Calculated properties

* orthorhombic Ba3CaMg(0 1 0) (space group Cmcm, #63), film 12.1 angstroms in thickness: r2SCAN+SOC γ_surf 0.29 J/m^2
* orthorhombic Ag2BiSbSe4(1 1 0) (space group Imma, #74), film 8.6 angstroms in thickness: PET-MAD-S 1.6 (machine-learned potential) γ_surf 0.26 J/m^2
* Ti2NbMo3 (space group Amm2), (010) surface, 6.5 Å film: LDA (remark: doubtful: it includes the strain energy of another functional's geometry) γ_surf 2.92 J/m^2
* rhombohedral La4Zn2In(10-11) (space group R-3m, #166), film 8.9 angstroms in thickness: SevenNet-0 (machine-learned potential) γ_surf 0.59 J/m^2